{"formula": "YLuGe2O7", "sg": "C2", "xc": "mBEEF", "remark": "doubtful: the cell and its end members may not have kept one structure", "E_mix (ref. Lu₂Ge₂O₇ and Y₂Ge₂O₇, both C2/m) [meV atom⁻¹]": -2.419}